{"compound": "rutile tin dioxide", "space_group": "P42/mnm", "system": "complex of a Ga dopant on a Sn site and a Ga dopant on a Sn site, charge -1, spin 1/2, about Cs symmetry, nucleus: Sn with 6 O at 2.04 to 2.18 Å, 2.18 Å from the atom with the most spin", "method": "DD-PBE0 on HSE06 geometries", "remark": "the isotropic part lacks core polarization", "¹¹⁹Sn isotropic hyperfine parameter [MHz]": 147, "axial component b of the tin-119 hyperfine tensor (A∥ = A_iso + 2b) [MHz]": 7.55}